Formula & Case & Method & Remark & ¹⁷O quadrupole coupling constant (C_Q) [MHz] \\
\hline
amorphous In-Ga-Zn oxide (In:Ga:Zn = 5:1:3) & O atom (bonded to 1 In, 1 Ga and 2 Zn; 3.62 Å from the defect) at interstitial H (charge +1; as a hydroxyl; nearest metals Zn at 2.3 Å, Zn at 2.4 Å, Zn at 2.6 Å, In at 2.8 Å and Zn at 3.0 Å) & LAK on r²SCAN geometries & such values missed their lab check; a learned potential made the glass & -3.83 \\